DFT results

compound & space group & system & method & remark & result \\
\hline
ScZrIn & P63/mmc & Sn substituting for In, 1 in 12 & r2SCAN & doubtful: the cells may differ in a second way, such as a distortion that only some of them made, so their differences needn't come from the stated change & mean distance between the dopant and its 11 nearest neighbours 3.121 Å \\
orthorhombic Au$_{6}$Cu$_{5}$ & Immm, no. 71 & Ag$_{Au}$ (next to 5 Au and 6 Cu), 1 out of 18 & r2SCAN & - & mean distance between the dopant and its 11 nearest neighbours 2.792 Å; ΔV/V (per-atom volumes) -0.198 % \\